DFT results

InOI [Cmcm] was studied in HSE06 with spin-orbit coupling, where its calculated bandgap equals 1.86 eV.
Within r2SCAN+rVV10, TlAgTeO3 [Iba2, #45] is found to have a calculated bandgap of 2.56 eV.